| formula | symmetry | case | functional | remark | result |
|---|---|---|---|---|---|
| SnV$_2$TaS$_8$ | P2/m | - | r²SCAN | doubtful: it includes the strain energy of another functional's geometry | formation energy per atom -0.9 eV atom⁻¹ |
| FeNaFr$_2$Cl$_6$ | Fm$\bar{3}$m | (110)-oriented surface, 7.3 Å film | PBEsol | - | electron affinity (EA) 5.2 eV |
| In$_4$Au$_3$Sb$_2$ | Immm | (010)-oriented surface, 9.4 Å film | HSE06 | - | calculated band gap E$_g$ 0.0 eV |
| Al$_2$NP | P$\bar{4}$m2 | neutral interstitial Cu, 32-atom cell | optB88-vdW | - | DOS near E$_F$ (about ±0.4 eV) 0.077 states/eV per atom |